{"formula": "pretulite (ScPO4)", "case": "+1% biaxial strain in the (001) plane", "xc": "PET-OMat-S (machine-learned potential)", "energy relative to the unstrained structure [meV atom⁻¹]": 1.455, "⟨σ∥⟩ (tension positive) [GPa]": 2.097}